crystal, space group, method, result
ZrZn2Ge, I4/mmm, r2SCAN, interband ε_2 at 0.5 eV 30; interband ε_2 at 0.75 eV 22; interband ε_2 at 1 eV 23; interband ε_2 at 1.25 eV 27; interband ε_2 at 1.5 eV 28; interband ε_2 at 2 eV 27
Sc6MoBi2, P-62m, r2SCAN, interband ε_2 at 0.5 eV 46; interband ε_2 at 0.75 eV 35; interband ε_2 at 1 eV 26; interband ε_2 at 1.25 eV 23; interband ε_2 at 1.5 eV 26; interband ε_2 at 2 eV 17
ordered YPt2Ga1.5Al0.5, P-4m2, r2SCAN, interband ε_2 at 3 eV 8.0; interband ε_2 at 5 eV 7.2
BaPt2Ga2, Fddd, r2SCAN, interband ε_2 at 0.5 eV 45; interband ε_2 at 0.75 eV 42; interband ε_2 at 1 eV 37; interband ε_2 at 1.25 eV 23; interband ε_2 at 1.5 eV 17; interband ε_2 at 2 eV 12
La4Y3S8, C2/m, r2SCAN+rVV10, interband ε_2 at 0.5 eV 19; interband ε_2 at 0.75 eV 11; interband ε_2 at 1 eV 4.4; interband ε_2 at 1.25 eV 2.2; interband ε_2 at 1.5 eV 1.4; interband ε_2 at 2 eV 1.3
Cs3Ag2CdBr9, P-3m1, r2SCAN+rVV10, interband ε_2 at 3 eV 0.25; interband ε_2 at 5 eV 0.79
SrLa2Sn9, P4/mmm, r2SCAN, interband ε_2 at 3 eV 9.6; interband ε_2 at 5 eV 5.4
Y8Ge3PS4, R-3m, r2SCAN, interband ε_2 at 0.5 eV 4.3; interband ε_2 at 0.75 eV 5.8; interband ε_2 at 1 eV 6.6; interband ε_2 at 1.25 eV 9.5; interband ε_2 at 1.5 eV 11; interband ε_2 at 2 eV 9.4
BaMo2(PO4)3, R-3c, r2SCAN+U, interband ε_2 at 3 eV 0.38; interband ε_2 at 5 eV 0.19
Zr3Rh2Ir, Cmmm, r2SCAN, interband ε_2 at 0.5 eV 70; interband ε_2 at 0.75 eV 33; interband ε_2 at 1 eV 24; interband ε_2 at 1.25 eV 18; interband ε_2 at 1.5 eV 12; interband ε_2 at 2 eV 9.0
FeCoGa2, P4/mmm, r2SCAN, interband ε_2 at 0.5 eV 8.4; interband ε_2 at 0.75 eV 17; interband ε_2 at 1 eV 24; interband ε_2 at 1.25 eV 29; interband ε_2 at 1.5 eV 31; interband ε_2 at 2 eV 22
Y4Sb3S, Cmmm, r2SCAN+rVV10, interband ε_2 at 3 eV 9.5; interband ε_2 at 5 eV 9.3